First-principles data

[r2SCAN+rVV10] C8H20NiO8 (P-1): electrons per atom (filled shells, Ni 3d) = 8.3, band centre from the valence band top (filled shells, Ni 3d) = -1.00 eV, electrons per atom (filled shells, H 1s) = 0.6, band centre from the valence band top (filled shells, H 1s) = -5.51 eV, electrons per atom (filled shells, C 2p) = 2.8, band centre from the valence band top (filled shells, C 2p) = -4.69 eV
[r2SCAN+rVV10] ordered Ba2As0.5P0.5 (P4/mmm) (remark: metallic, and in good metals electrons carry most of the heat): electronic thermal conductivity by Wiedemann Franz at 300 K (r2SCAN) = 12 W/(m K), bulk over shear modulus = 2.58, longitudinal sound speed = 3.13 km/s, transverse sound speed = 1.58 km/s, mean sound speed = 1.77 km/s, Debye temperature = 157 K, minimum lattice thermal conductivity = 0.31 W/(m K)
[r2SCAN+rVV10] Ba6Ge2ON (Fm-3m): bulk modulus = 42 GPa
[r²SCAN] Co5Ni5Pt2 (C2/m): site moments (Pt) = 0.36 μB
[r²SCAN] Y2CuAg3 (P4mm): mean interband ε2 from 800 to 2500 nm = 15
[r²SCAN] ZrZn4 (Imma): interband ε2 (3 eV) = 13, interband ε2 (5 eV) = 12
[r²SCAN] Y2UAs3 (I4/mmm): energy of formation = -1.61 eV per atom
[r²SCAN] half-Heusler MnCoSb (F-43m): mean Bader charge (Mn) = 0.72 e, mean Bader charge (Co) = -0.55 e, mean Bader charge (Sb) = -0.18 e
[r2SCAN+SOC] Rb2PbUO6 (Fm-3m): r2SCAN gap with the coupling = 1.74 eV
[r²SCAN] Au5As3 (Amm2): energy of formation = 0.07 eV per atom
[r2SCAN+U+rVV10] RbFeBr3 (C2/c): distance to the next valence band of its spin = 0.00 eV
[r2SCAN+SOC] RbAgCdCl4 (P2_1/m): valence spin splitting = 0.00 meV, valence spin splitting coefficient α = 0.00 eV Å, conduction spin splitting = 0.00 meV, conduction spin splitting coefficient α = 0.00 eV Å
[r²SCAN] WNi2Ir (I-4m2): states at the Fermi level = 0.61 per eV per atom
[r²SCAN] V2WMo (P4/mmm): permittivity at 633 nm (ε1) = -0.05, permittivity at 633 nm (ε2) = 27
[r2SCAN+rVV10] CrPSe3 (Pnma): mean field temperature = 204 K, Curie Weiss temperature = 204 K, magnon bandwidth = 54 meV
[r2SCAN+rVV10] C4H3O2N2I (P2_1): bulk modulus = 16 GPa